Relaxed structures from a DFT study of Y on Ca's site next to a vacancy of F in CaF2 (Fm-3m)

They can include metastable forms and reference structures, such as a clean host or a free molecule. Learned potentials proposed many of the starting structures, and made any amorphous part.

A periodic cell (Ca39F79Y, charge +1, net moment 1 μB), relaxed in HSE06:
119
Lattice="-5.4676 8.2014 8.2014 -8.2014 8.2014 -5.4676 -8.2014 -5.4676 8.2014" pbc="T T T"
F -6.881 6.884 -4.176
F -6.836 4.099 -1.364
F -4.106 4.104 -1.362
F -9.57 6.836 -1.402
F -6.833 6.833 -1.403
F -9.572 9.578 -1.39
Y -0.002 0.003 0.002
Ca -2.764 2.763 0.005
Ca -10.933 5.476 -0.005
Ca -5.475 5.469 0.009
Ca -8.2 8.206 -0.008
Ca -10.935 10.944 -0.002
F -1.337 1.335 1.334
F -9.57 6.84 1.346
F -9.565 9.572 1.35
F -6.835 1.362 1.361
F -4.085 1.368 1.366
F -12.328 4.119 1.359
F -9.589 4.1 1.364
F -6.845 4.101 1.364
F -4.107 4.103 1.367
F -6.838 6.839 1.361
F -12.303 6.854 1.366
F -12.305 9.603 1.364
F -12.297 12.368 1.36
Ca -10.953 2.736 2.735
Ca -5.482 2.728 2.727
Ca -13.639 5.501 2.736
Ca -8.219 5.463 2.719
Ca -10.935 8.217 2.721
Ca -13.669 10.946 2.731
Ca -2.764 0.006 2.761
F -14.987 15.09 4.048
F -6.836 -1.363 4.098
F -4.106 -1.36 4.103
F -12.328 1.361 4.118
F -9.589 1.366 4.098
F -6.845 1.365 4.099
F -4.107 1.369 4.102
F -15.095 4.057 4.055
F -12.338 4.107 4.106
F -9.592 4.099 4.098
F -6.857 4.089 4.088
F -4.111 4.092 4.09
F -15.03 6.813 4.106
F -12.297 6.844 4.097
F -9.574 6.837 4.089
F -6.845 6.825 4.112
F -15.03 9.57 4.096
F -12.3 9.585 4.096
F -9.565 9.566 4.091
F -15.034 12.328 4.099
F -12.293 12.326 4.108
Ca -5.491 5.423 5.422
Ca -8.225 8.2 5.431
Ca -10.933 -0.004 5.475
Ca -5.475 0.011 5.468
Ca -13.64 2.737 5.499
Ca -8.219 2.72 5.461
Ca -16.402 5.5 5.499
Ca -10.934 5.468 5.466
Ca -13.656 8.21 5.471
Ca -16.393 10.928 5.463
Ca -10.932 10.932 5.471
Ca -13.668 13.64 5.492
F -9.57 -1.4 6.835
F -6.833 -1.402 6.832
F -9.57 1.347 6.839
F -6.838 1.362 6.837
F -15.03 4.107 6.812
F -12.298 4.098 6.842
F -9.574 4.09 6.836
F -6.845 4.114 6.823
F -17.769 6.844 6.843
F -15.028 6.84 6.838
F -12.281 6.834 6.833
F -9.524 6.827 6.826
F -17.759 9.576 6.83
F -15.026 9.568 6.834
F -12.283 9.567 6.835
F -9.534 9.568 6.827
F -17.755 12.312 6.821
F -15.032 12.302 6.833
F -6.881 -4.175 6.883
F -12.303 1.367 6.853
F -6.753 6.877 6.876
Ca -8.2 -0.007 8.205
Ca -10.935 2.723 8.215
Ca -8.225 5.433 8.199
Ca -13.656 5.472 8.208
Ca -16.397 8.205 8.204
Ca -10.925 8.2 8.198
Ca -13.672 10.93 8.205
Ca -19.094 10.955 8.16
F -9.572 -1.389 9.576
F -12.305 1.365 9.602
F -9.565 1.351 9.571
F -15.03 4.097 9.569
F -12.3 4.098 9.584
F -9.565 4.092 9.565
F -17.759 6.831 9.575
F -15.026 6.835 9.567
F -12.283 6.836 9.565
F -9.534 6.828 9.567
F -17.83 9.568 9.567
F -15.062 9.573 9.571
Ca -10.935 0 10.943
Ca -13.669 2.732 10.945
Ca -16.393 5.464 10.927
Ca -10.932 5.472 10.931
Ca -13.672 8.207 10.929
Ca -19.094 8.162 10.953
F -15.034 4.1 12.327
F -12.293 4.109 12.325
F -17.756 6.823 12.311
F -15.032 6.835 12.301
F -12.297 1.362 12.366
Ca -13.668 5.494 13.638
F -14.987 4.049 15.089

A periodic cell (Ca39F79Y), relaxed in HSE06:
119
Lattice="-5.4676 8.2014 8.2014 -8.2014 8.2014 -5.4676 -8.2014 -5.4676 8.2014" pbc="T T T"
F -6.82 6.822 -4.085
Ca -8.189 5.459 -2.727
F -6.839 4.104 -1.368
F -4.11 4.111 -1.375
F -9.568 6.832 -1.4
F -6.835 6.837 -1.358
F -9.573 9.574 -1.356
Ca -8.202 2.732 0.002
Ca -2.717 2.714 -0.049
Ca -10.927 5.469 -0.003
Ca -5.464 5.462 0.007
Ca -8.197 8.205 -0.006
Ca -10.937 10.935 0.004
F -9.563 6.839 1.345
F -1.31 1.307 1.415
F -6.829 1.363 1.365
F -4.08 1.364 1.373
F -14.984 4.042 1.42
F -12.287 4.108 1.359
F -9.567 4.104 1.368
F -6.841 4.099 1.365
F -4.112 4.109 1.374
F -12.294 6.843 1.368
F -6.833 6.836 1.377
F -12.306 9.581 1.366
F -9.568 9.571 1.363
F -12.301 12.328 1.364
Ca -10.936 2.738 2.732
Ca -5.466 2.73 2.723
Ca -13.647 5.489 2.731
Ca -8.205 5.474 2.736
Ca -10.926 8.209 2.735
Ca -13.674 10.932 2.73
Ca -2.753 0 2.753
F -15.088 4.052 4.041
F -14.985 15.086 4.044
F -6.827 -1.358 4.087
F -4.099 -1.372 4.108
F -12.299 1.378 4.096
F -9.569 1.37 4.094
F -6.835 1.37 4.099
F -4.104 1.36 4.105
F -12.326 4.11 4.103
F -9.578 4.098 4.101
F -6.838 4.097 4.094
F -4.1 4.088 4.101
F -15.027 6.819 4.11
F -12.301 6.842 4.1
F -9.578 6.829 4.081
F -6.835 6.826 4.122
F -15.037 9.57 4.098
F -12.308 9.57 4.097
F -9.576 9.58 4.09
F -15.043 12.324 4.102
F -12.312 12.299 4.094
Ca -5.472 5.444 5.446
Ca -10.936 0.003 5.464
Ca -5.478 -0.006 5.467
Ca -13.659 2.726 5.475
Ca -8.207 2.725 5.463
Ca -16.403 5.486 5.484
Ca -10.927 5.478 5.464
Ca -13.665 8.207 5.47
Ca -8.183 8.247 5.481
Ca -16.402 10.929 5.464
Ca -10.939 10.937 5.464
F -6.826 -1.393 6.833
F -9.577 -1.306 6.823
F -6.838 1.349 6.835
F -12.307 1.372 6.836
F -9.571 1.389 6.834
F -15.03 4.107 6.794
F -12.299 4.101 6.836
F -9.572 4.105 6.834
F -6.84 4.079 6.828
F -17.768 6.837 6.838
F -15.032 6.839 6.838
F -12.291 6.837 6.83
F -9.545 6.83 6.832
F -17.768 9.566 6.828
F -15.046 9.569 6.833
F -12.327 9.57 6.835
F -9.631 9.578 6.823
F -17.762 12.3 6.829
F -15.033 12.301 6.832
F -6.777 6.779 6.89
Ca -8.206 -0.016 8.196
Ca -10.938 2.729 8.204
Ca -8.222 5.445 8.199
Ca -13.661 5.47 8.198
Ca -16.402 8.204 8.203
Ca -10.922 8.204 8.196
Ca -19.117 10.935 8.18
F -15.034 4.101 9.526
F -9.569 -1.393 9.574
F -12.301 1.37 9.576
F -9.567 1.351 9.566
F -12.304 4.101 9.578
F -9.574 4.088 9.569
F -17.772 6.84 9.564
F -15.031 6.838 9.56
F -12.291 6.833 9.56
F -9.548 6.819 9.58
F -20.556 9.62 9.617
F -17.795 9.569 9.563
F -15.045 9.572 9.567
Ca -10.937 -0.012 10.925
Ca -13.672 2.735 10.945
Ca -16.403 5.472 10.926
Ca -10.944 5.467 10.943
Ca -19.131 8.196 10.945
Ca -13.666 8.197 10.936
F -15.044 4.11 12.229
F -12.292 1.35 12.321
F -12.293 4.097 12.323
F -17.78 6.846 12.293
F -15.044 6.844 12.29
Ca -13.715 5.448 13.684
Y -13.743 2.807 16.326

A periodic cell (Ca39F79Y, charge -1, net moment 1 μB), relaxed in HSE06:
119
Lattice="-5.4676 8.2014 8.2014 -8.2014 8.2014 -5.4676 -8.2014 -5.4676 8.2014" pbc="T T T"
F -6.802 6.81 -4.077
Ca -8.192 5.484 -2.753
F -6.841 4.108 -1.37
F -4.115 4.118 -1.374
F -9.564 6.827 -1.382
F -6.834 6.838 -1.356
F -9.571 9.567 -1.32
Ca -8.196 2.734 -0.001
Ca -2.665 2.709 -0.035
Ca -10.923 5.461 0.002
Ca -5.457 5.463 0.002
Ca -8.193 8.206 -0.002
Ca -10.938 10.932 0.007
F -6.836 1.365 1.37
F -4.104 1.361 1.383
F -14.844 4.063 1.402
F -12.229 4.103 1.361
F -9.538 4.1 1.366
F -6.829 4.097 1.363
F -4.113 4.115 1.384
F -12.282 6.839 1.375
F -9.557 6.836 1.351
F -6.828 6.835 1.37
F -12.304 9.57 1.373
F -9.57 9.569 1.379
F -12.305 12.307 1.37
F -1.378 1.303 1.495
Ca -10.927 2.739 2.727
Ca -5.458 2.731 2.729
Ca -13.663 5.485 2.741
Ca -8.195 5.47 2.735
Ca -10.92 8.204 2.746
Ca -13.675 10.927 2.731
Ca -2.748 -0.013 2.754
F -6.821 -1.355 4.085
F -4.096 -1.383 4.118
F -12.288 1.382 4.087
F -9.56 1.373 4.093
F -6.831 1.37 4.102
F -4.104 1.356 4.112
F -15.034 4.064 4.082
F -12.298 4.111 4.103
F -9.564 4.095 4.101
F -6.83 4.094 4.099
F -4.098 4.087 4.111
F -15.014 6.844 4.124
F -12.296 6.846 4.109
F -9.576 6.818 4.079
F -6.841 6.803 4.087
F -15.039 9.571 4.101
F -12.31 9.566 4.103
F -9.583 9.579 4.098
F -15.045 12.31 4.106
F -12.315 12.29 4.096
F -15.015 15.069 4.063
Ca -16.406 5.462 5.445
Ca -10.936 0.007 5.456
Ca -5.478 -0.017 5.47
Ca -13.671 2.729 5.457
Ca -8.198 2.728 5.469
Ca -10.922 5.481 5.466
Ca -5.471 5.483 5.47
Ca -13.667 8.207 5.473
Ca -8.128 8.235 5.49
Ca -16.404 10.929 5.464
Ca -10.928 10.936 5.472
F -6.805 -1.367 6.827
F -9.602 -1.255 6.806
F -6.836 1.344 6.836
F -12.306 1.377 6.829
F -9.57 1.411 6.832
F -6.838 4.049 6.835
F -15.032 4.104 6.802
F -12.3 4.106 6.831
F -9.573 4.112 6.835
F -17.768 6.828 6.839
F -15.037 6.836 6.836
F -12.302 6.84 6.832
F -9.572 6.832 6.839
F -17.761 9.558 6.824
F -15.043 9.569 6.835
F -12.328 9.572 6.838
F -9.632 9.582 6.83
F -17.756 12.294 6.83
F -15.031 12.299 6.83
F -6.848 6.702 6.896
Ca -8.207 -0.039 8.189
Ca -10.94 2.732 8.2
Ca -13.668 5.467 8.193
Ca -8.221 5.451 8.213
Ca -16.404 8.198 8.199
Ca -10.916 8.21 8.197
Ca -19.138 10.924 8.181
F -15.035 4.104 9.514
F -9.576 -1.359 9.595
F -12.299 1.376 9.566
F -9.567 1.361 9.562
F -12.307 4.104 9.565
F -9.58 4.086 9.575
F -17.777 6.841 9.562
F -15.036 6.838 9.557
F -12.302 6.833 9.557
F -9.57 6.817 9.588
F -20.502 9.572 9.603
F -17.771 9.565 9.56
F -15.037 9.567 9.565
Ca -10.938 -0.012 10.926
Ca -16.408 5.479 10.931
Ca -10.952 5.467 10.948
Ca -19.146 8.208 10.943
Ca -13.665 8.184 10.948
Ca -13.673 2.742 10.966
F -15.071 4.126 12.182
F -12.28 1.337 12.291
F -12.274 4.103 12.289
F -15.049 6.846 12.288
F -17.787 6.85 12.292
Ca -13.723 5.375 13.756
Y -13.769 2.894 16.235

A periodic cell (Ca39F79Y, charge +1, net moment 1 μB), relaxed in DD-r2SCAN (45.6% exact exchange):
119
Lattice="-5.4035 8.1053 8.1053 -8.1053 8.1053 -5.4035 -8.1053 -5.4035 8.1053" pbc="T T T"
F -6.797 6.8 -4.106
Ca -8.104 5.376 -2.675
F -9.457 6.756 -1.382
F -6.753 6.754 -1.377
F -9.459 9.464 -1.373
F -6.755 4.05 -1.346
F -4.057 4.056 -1.344
Ca -8.108 2.696 0.005
Ca -2.729 2.728 0.006
Ca -10.804 5.412 -0.004
Ca -5.41 5.405 0.011
Ca -8.103 8.11 -0.005
Ca -10.807 10.815 0
F -6.753 1.346 1.346
F -1.319 1.319 1.319
F -12.182 4.068 1.345
F -9.476 4.052 1.349
F -6.764 4.052 1.35
F -12.158 6.771 1.35
F -9.458 6.761 1.334
F -6.758 6.758 1.35
F -12.161 9.486 1.349
F -9.453 9.461 1.336
F -12.154 12.216 1.346
F -4.035 1.351 1.351
F -4.058 4.055 1.354
Ca -8.108 0.005 2.696
Ca -2.729 0.006 2.729
Ca -10.823 2.703 2.704
Ca -5.416 2.696 2.696
Ca -13.481 5.436 2.704
Ca -8.123 5.399 2.689
Ca -10.807 8.119 2.691
Ca -13.509 10.817 2.7
F -14.912 4.01 4.01
F -6.776 4.041 4.041
F -4.063 4.045 4.045
F -9.463 6.756 4.043
F -14.854 9.458 4.049
F -12.156 9.472 4.05
F -9.454 9.456 4.045
F -14.813 14.908 4.005
F -6.755 -1.346 4.05
F -4.057 -1.345 4.056
F -12.182 1.345 4.068
F -9.475 1.349 4.052
F -6.764 1.35 4.053
F -4.058 1.354 4.055
F -12.191 4.057 4.058
F -9.478 4.051 4.051
F -14.855 6.733 4.058
F -6.765 6.745 4.066
F -12.153 6.763 4.051
F -14.857 12.183 4.052
F -12.149 12.18 4.061
Ca -8.104 -2.675 5.376
Ca -10.804 -0.004 5.412
Ca -5.41 0.011 5.405
Ca -13.481 2.704 5.436
Ca -8.123 2.689 5.399
Ca -16.209 5.434 5.434
Ca -10.807 5.404 5.404
Ca -5.43 5.359 5.36
Ca -13.498 8.113 5.408
Ca -8.13 8.104 5.371
Ca -16.201 10.8 5.4
Ca -10.804 10.803 5.409
F -14.855 4.058 6.734
F -6.765 4.066 6.745
F -9.421 6.748 6.748
F -9.424 9.456 6.75
F -17.548 12.168 6.743
F -6.797 -4.106 6.8
F -9.457 -1.382 6.757
F -6.753 -1.378 6.754
F -12.158 1.349 6.771
F -9.458 1.334 6.761
F -6.758 1.35 6.758
F -9.463 4.043 6.756
F -12.153 4.051 6.764
F -17.562 6.763 6.764
F -14.853 6.759 6.76
F -12.142 6.754 6.754
F -6.695 6.795 6.795
F -17.553 9.464 6.752
F -14.852 9.456 6.755
F -12.141 9.455 6.757
F -14.857 12.157 6.755
Ca -8.103 -0.005 8.11
Ca -10.807 2.691 8.119
Ca -13.498 5.408 8.113
Ca -8.13 5.371 8.104
Ca -16.206 8.109 8.109
Ca -10.798 8.103 8.104
Ca -18.87 10.83 8.066
F -9.459 -1.373 9.464
F -12.161 1.349 9.486
F -9.453 1.336 9.461
F -14.854 4.049 9.458
F -12.156 4.05 9.472
F -9.454 4.045 9.456
F -9.424 6.75 9.456
F -17.553 6.751 9.464
F -14.852 6.755 9.456
F -12.141 6.757 9.455
F -17.615 9.456 9.456
F -14.881 9.46 9.461
Ca -10.807 0 10.815
Ca -13.509 2.7 10.817
Ca -16.201 5.399 10.801
Ca -10.804 5.409 10.804
Ca -18.87 8.065 10.83
Y -21.611 10.806 10.806
F -12.154 1.346 12.216
F -14.857 4.052 12.183
F -12.149 4.06 12.181
F -17.548 6.742 12.169
F -14.857 6.755 12.157
F -14.813 4.004 14.909

A periodic cell (Ca39F79Y), relaxed in DD-r2SCAN (45.6% exact exchange):
119
Lattice="-5.4035 8.1053 8.1053 -8.1053 8.1053 -5.4035 -8.1053 -5.4035 8.1053" pbc="T T T"
F -6.754 6.756 -4.05
Ca -8.098 5.396 -2.695
F -6.76 4.057 -1.351
F -4.063 4.064 -1.358
F -9.456 6.753 -1.377
F -6.755 6.757 -1.35
F -9.461 9.461 -1.334
Ca -8.106 2.7 0.003
Ca -2.687 2.684 -0.043
Ca -10.799 5.405 -0.001
Ca -5.4 5.399 0.005
Ca -8.101 8.109 -0.004
Ca -10.809 10.806 0.005
F -6.75 1.347 1.35
F -12.139 4.06 1.345
F -9.452 6.759 1.335
F -9.456 9.459 1.349
F -12.158 12.18 1.349
F -4.033 1.348 1.358
F -1.295 1.293 1.418
F -14.791 3.996 1.405
F -9.452 4.056 1.352
F -6.758 4.052 1.35
F -4.06 4.056 1.355
F -12.149 6.763 1.353
F -6.753 6.756 1.357
F -12.162 9.466 1.352
Ca -2.721 -0.001 2.723
Ca -10.808 2.707 2.701
Ca -5.402 2.697 2.692
Ca -13.486 5.424 2.701
Ca -8.107 5.41 2.705
Ca -10.798 8.114 2.704
Ca -13.514 10.804 2.699
F -6.751 -1.346 4.045
F -12.163 1.362 4.048
F -9.46 1.355 4.047
F -14.906 4.012 4.001
F -6.757 4.047 4.046
F -9.462 6.753 4.04
F -12.165 9.461 4.05
F -9.464 9.468 4.044
F -12.168 12.163 4.047
F -14.818 14.905 4.004
F -4.053 -1.356 4.062
F -4.058 1.345 4.059
F -6.756 1.352 4.052
F -4.052 4.04 4.051
F -12.178 4.061 4.056
F -9.464 4.053 4.053
F -14.85 6.741 4.063
F -6.754 6.746 4.072
F -12.154 6.763 4.054
F -14.862 9.457 4.051
F -14.865 12.177 4.055
Ca -10.81 0.004 5.4
Ca -5.414 -0.006 5.406
Ca -13.5 2.698 5.411
Ca -8.111 2.694 5.4
Ca -16.21 5.422 5.423
Ca -10.799 5.414 5.403
Ca -5.407 5.379 5.383
Ca -13.506 8.112 5.407
Ca -8.089 8.147 5.418
Ca -16.21 10.802 5.4
Ca -10.812 10.811 5.401
F -9.467 -1.284 6.743
F -6.761 4.028 6.749
F -14.855 4.058 6.721
F -17.559 9.453 6.749
F -9.525 9.467 6.744
F -6.747 -1.375 6.755
F -6.758 1.335 6.756
F -12.163 1.357 6.756
F -9.459 1.374 6.755
F -12.156 4.054 6.756
F -9.461 4.056 6.755
F -9.434 6.75 6.754
F -6.698 6.683 6.81
F -17.561 6.758 6.76
F -14.856 6.76 6.759
F -12.149 6.756 6.752
F -14.869 9.458 6.755
F -12.183 9.458 6.756
F -17.553 12.156 6.75
F -14.858 12.157 6.753
Ca -8.11 -0.014 8.102
Ca -10.811 2.698 8.108
Ca -13.501 5.406 8.105
Ca -8.125 5.381 8.105
Ca -16.209 8.108 8.108
Ca -10.795 8.108 8.102
Ca -18.892 10.806 8.085
F -14.857 4.054 9.418
F -14.857 6.758 9.449
F -9.457 -1.375 9.463
F -9.456 1.338 9.456
F -12.158 1.352 9.463
F -9.462 4.041 9.459
F -12.159 4.053 9.465
F -9.44 6.74 9.469
F -17.566 6.761 9.453
F -12.149 6.753 9.452
F -20.311 9.502 9.497
F -17.583 9.457 9.453
F -14.868 9.459 9.457
Ca -10.808 -0.011 10.798
Ca -13.512 2.703 10.817
Ca -16.211 5.409 10.8
Ca -10.816 5.402 10.816
Ca -18.908 8.101 10.814
Ca -13.508 8.101 10.809
F -14.869 4.062 12.083
F -17.572 6.766 12.149
F -14.868 6.764 12.148
F -12.148 1.335 12.174
F -12.149 4.049 12.178
Ca -13.551 5.386 13.524
Y -13.579 2.772 16.139

A periodic cell (Ca39F79Y, charge -1, net moment 1 μB), relaxed in DD-r2SCAN (45.6% exact exchange):
119
Lattice="-5.4035 8.1053 8.1053 -8.1053 8.1053 -5.4035 -8.1053 -5.4035 8.1053" pbc="T T T"
F -6.744 6.753 -4.05
Ca -8.103 5.425 -2.724
F -6.764 4.064 -1.356
F -4.067 4.069 -1.357
F -9.455 6.749 -1.361
F -6.755 6.759 -1.35
F -9.461 9.456 -1.299
Ca -8.102 2.704 -0.001
Ca -2.641 2.676 -0.026
Ca -10.796 5.4 0.002
Ca -5.396 5.4 -0.001
Ca -8.1 8.111 -0.002
Ca -10.811 10.806 0.007
F -12.084 4.056 1.346
F -9.428 4.053 1.349
F -6.75 4.051 1.347
F -9.447 6.757 1.341
F -6.75 6.756 1.348
F -6.759 1.35 1.354
F -4.06 1.347 1.368
F -14.655 4.026 1.376
F -4.063 4.062 1.362
F -12.138 6.761 1.359
F -12.161 9.457 1.358
F -9.459 9.459 1.364
F -12.163 12.161 1.353
F -1.367 1.298 1.497
Ca -2.72 -0.012 2.722
Ca -10.8 2.708 2.696
Ca -5.397 2.7 2.697
Ca -13.501 5.423 2.711
Ca -8.1 5.406 2.703
Ca -10.793 8.111 2.715
Ca -13.517 10.801 2.699
F -6.75 -1.346 4.047
F -12.154 1.366 4.04
F -9.453 1.358 4.045
F -14.85 4.028 4.042
F -9.46 6.743 4.039
F -6.762 6.725 4.035
F -12.172 12.157 4.048
F -14.851 14.891 4.019
F -4.054 -1.365 4.07
F -4.06 1.343 4.066
F -6.754 1.351 4.053
F -6.752 4.045 4.05
F -4.052 4.042 4.06
F -12.15 4.064 4.055
F -9.452 4.05 4.053
F -14.839 6.769 4.075
F -12.15 6.768 4.063
F -14.865 9.459 4.052
F -12.167 9.46 4.055
F -9.47 9.468 4.051
F -14.869 12.165 4.057
Ca -10.812 0.007 5.393
Ca -5.414 -0.013 5.408
Ca -13.514 2.702 5.391
Ca -8.104 2.697 5.405
Ca -16.214 5.401 5.384
Ca -10.796 5.417 5.404
Ca -5.407 5.418 5.405
Ca -13.51 8.113 5.409
Ca -8.041 8.132 5.429
Ca -16.213 10.802 5.399
Ca -10.806 10.812 5.406
F -6.727 -1.346 6.749
F -9.491 -1.243 6.725
F -12.165 1.362 6.748
F -14.859 4.057 6.731
F -12.16 4.059 6.749
F -17.553 9.447 6.743
F -9.537 9.473 6.748
F -17.548 12.153 6.749
F -14.856 12.159 6.748
F -6.758 1.331 6.756
F -9.46 1.39 6.752
F -6.761 4 6.755
F -9.464 4.06 6.755
F -6.772 6.606 6.805
F -17.562 6.75 6.761
F -14.862 6.758 6.757
F -12.161 6.76 6.754
F -9.464 6.75 6.759
F -14.87 9.46 6.756
F -12.19 9.462 6.758
Ca -8.113 -0.036 8.094
Ca -10.815 2.701 8.103
Ca -13.511 5.404 8.099
Ca -8.127 5.388 8.117
Ca -16.213 8.103 8.103
Ca -10.793 8.115 8.102
Ca -18.91 10.796 8.085
F -9.458 1.349 9.45
F -14.861 4.057 9.411
F -14.863 6.759 9.447
F -12.162 6.755 9.449
F -17.559 9.455 9.449
F -9.465 -1.337 9.483
F -12.159 1.358 9.453
F -9.471 4.04 9.463
F -12.165 4.056 9.451
F -9.466 6.739 9.476
F -17.571 6.763 9.451
F -20.255 9.458 9.48
F -14.86 9.455 9.453
Ca -10.811 -0.01 10.798
Ca -13.515 2.71 10.836
Ca -16.218 5.415 10.804
Ca -10.825 5.403 10.819
Ca -18.925 8.117 10.811
Ca -13.509 8.09 10.82
F -14.894 4.079 12.045
F -12.138 1.325 12.144
F -12.132 4.055 12.142
F -17.58 6.772 12.148
F -14.872 6.765 12.147
Ca -13.55 5.322 13.588
Y -13.613 2.868 16.042

A periodic cell (Ca39F79Y, charge +1, net moment 1 μB), relaxed in r2SCAN:
119
Lattice="-5.4383 8.1575 8.1575 -8.1575 8.1575 -5.4383 -8.1575 -5.4383 8.1575" pbc="T T T"
F -6.837 6.84 -4.14
F -6.799 4.076 -1.355
F -4.084 4.082 -1.353
F -9.518 6.8 -1.391
F -6.797 6.797 -1.39
F -9.52 9.526 -1.379
Ca -8.161 2.714 0.006
Ca -2.748 2.747 0.006
Ca -10.874 5.447 -0.004
Ca -5.445 5.44 0.011
Ca -8.155 8.162 -0.006
Ca -10.877 10.885 0
F -1.333 1.333 1.333
F -9.519 6.804 1.342
F -9.514 9.522 1.345
F -6.798 1.355 1.355
F -4.064 1.36 1.36
F -12.259 4.096 1.354
F -9.536 4.078 1.358
F -6.807 4.079 1.358
F -4.085 4.081 1.363
F -12.237 6.816 1.359
F -6.802 6.802 1.357
F -12.239 9.549 1.358
F -12.232 12.299 1.355
Ca -8.161 0.005 2.714
Ca -2.748 0.006 2.747
Ca -10.893 2.721 2.722
Ca -5.452 2.713 2.713
Ca -8.175 5.434 2.706
Ca -13.566 5.471 2.722
Ca -10.877 8.172 2.709
Ca -13.596 10.887 2.718
F -15.006 4.038 4.038
F -14.91 15.002 4.032
F -6.799 -1.355 4.076
F -4.084 -1.353 4.082
F -12.259 1.353 4.096
F -9.536 1.358 4.078
F -6.807 1.358 4.079
F -4.085 1.363 4.081
F -12.269 4.084 4.084
F -9.539 4.077 4.078
F -6.82 4.066 4.066
F -4.089 4.07 4.071
F -14.95 6.777 4.085
F -12.231 6.807 4.077
F -9.524 6.8 4.069
F -6.809 6.788 4.091
F -14.949 9.518 4.075
F -12.234 9.532 4.076
F -9.515 9.516 4.071
F -14.953 12.26 4.078
F -12.227 12.258 4.087
Ca -10.874 -0.004 5.447
Ca -5.445 0.011 5.44
Ca -8.175 2.706 5.434
Ca -10.876 5.438 5.439
Ca -5.464 5.393 5.393
Ca -13.585 8.165 5.443
Ca -8.182 8.156 5.404
Ca -16.305 10.87 5.434
Ca -10.874 10.873 5.444
Ca -13.566 2.722 5.472
Ca -16.314 5.47 5.47
Ca -13.595 13.567 5.465
F -6.837 -4.14 6.84
F -9.518 -1.391 6.8
F -6.797 -1.39 6.797
F -9.519 1.342 6.805
F -12.237 1.359 6.816
F -6.802 1.357 6.802
F -14.95 4.085 6.777
F -12.231 4.077 6.807
F -9.524 4.068 6.8
F -6.809 4.09 6.788
F -17.675 6.807 6.808
F -14.949 6.803 6.804
F -12.219 6.797 6.797
F -9.478 6.791 6.791
F -6.73 6.834 6.834
F -17.665 9.525 6.795
F -14.948 9.517 6.799
F -12.219 9.515 6.8
F -9.485 9.516 6.793
F -17.659 12.248 6.785
F -14.952 12.235 6.799
Ca -18.991 10.899 8.117
Ca -8.155 -0.006 8.162
Ca -10.877 2.708 8.172
Ca -13.585 5.443 8.165
Ca -8.182 5.404 8.156
Ca -16.31 8.161 8.161
Ca -10.867 8.155 8.156
F -9.52 -1.379 9.526
F -9.514 1.345 9.522
F -12.239 1.357 9.549
F -14.949 4.075 9.519
F -12.234 4.076 9.533
F -9.515 4.071 9.516
F -17.665 6.795 9.525
F -14.948 6.798 9.517
F -12.219 6.8 9.515
F -9.485 6.793 9.517
F -17.733 9.517 9.517
F -14.98 9.522 9.522
Ca -10.877 0 10.885
Ca -13.596 2.718 10.887
Ca -16.305 5.434 10.87
Ca -10.874 5.444 10.873
Ca -18.991 8.117 10.899
Y -21.75 10.875 10.875
F -17.659 6.785 12.248
F -14.952 6.799 12.236
F -12.232 1.355 12.299
F -14.953 4.078 12.26
F -12.227 4.087 12.258
Ca -13.595 5.465 13.567
F -14.91 4.032 15.002
